| compound | symmetry | system | functional | remark | result |
|---|---|---|---|---|---|
| orthorhombic Ag2GeTe2Se | Cmc2_1 | holes | r²SCAN+SOC | The undoped crystal's own electrons and holes change the coefficient by 10 μV/K or more up to 10¹⁸ per cm³ at 300 K, up to 10¹⁹ at 600 K and up to 10²⁰ at 900 K, and the second set's often at heavier doping and lower temperature too. Those values, of which some even have their sign reversed, hang on the gap, and on giving electrons and holes the same relaxation time. r2SCAN usually makes a gap too narrow. HSE06 gives these bands a gap of 0.53 eV | Seebeck coefficient at 900 K and a carrier concentration of 1e+18 cm⁻³ -69 μV K⁻¹; Seebeck coefficient at 900 K and a carrier concentration of 1e+19 cm⁻³ -31 μV K⁻¹; Seebeck coefficient at 900 K and a carrier concentration of 1e+20 cm⁻³ 207 μV K⁻¹; Seebeck coefficient at 900 K and a carrier concentration of 1e+21 cm⁻³ 114 μV K⁻¹ |
| rhombohedral Ba3Bi2O8 | R-3m | electrons in the conduction band | r²SCAN+SOC | - | Seebeck coefficient at 900 K and a carrier concentration of 1e+18 cm⁻³ -523 μV K⁻¹; Seebeck coefficient at 900 K and a carrier concentration of 1e+19 cm⁻³ -327 μV K⁻¹; Seebeck coefficient at 900 K and a carrier concentration of 1e+20 cm⁻³ -151 μV K⁻¹ |
| tetragonal Cu4TiSe4 | I-42m | holes | r²SCAN+SOC | The undoped crystal's own electrons and holes change the coefficient by 10 μV/K or more up to 10¹⁸ per cm³ at 900 K, and the second set's often at heavier doping and lower temperature too. Those values hang on the gap, and on giving electrons and holes the same relaxation time. r2SCAN usually makes a gap too narrow. HSE06 gives these bands a gap of 2.05 eV | Seebeck coefficient at 900 K and a carrier concentration of 1e+18 cm⁻³ 790 μV K⁻¹; Seebeck coefficient at 900 K and a carrier concentration of 1e+19 cm⁻³ 638 μV K⁻¹; Seebeck coefficient at 900 K and a carrier concentration of 1e+20 cm⁻³ 441 μV K⁻¹; Seebeck coefficient at 900 K and a carrier concentration of 1e+21 cm⁻³ 246 μV K⁻¹ |
| CaTiSiO5 | C2/c | electrons | r²SCAN+SOC | - | Seebeck coefficient at 900 K and a carrier concentration of 1e+18 cm⁻³ -841 μV K⁻¹; Seebeck coefficient at 900 K and a carrier concentration of 1e+19 cm⁻³ -643 μV K⁻¹; Seebeck coefficient at 900 K and a carrier concentration of 1e+20 cm⁻³ -445 μV K⁻¹; Seebeck coefficient at 900 K and a carrier concentration of 1e+21 cm⁻³ -252 μV K⁻¹ |